Simulation summary

Task: estimate the PBEsol+DMFT result for VWS2Se2 in P-3m1, No. 164.
Answer: largest lasting magnetic moment of any d shell in the paramagnetic regime 0.529 μB, maximum equal-time d-shell moment 1.845 μB and quasiparticle mass enhancement 1.520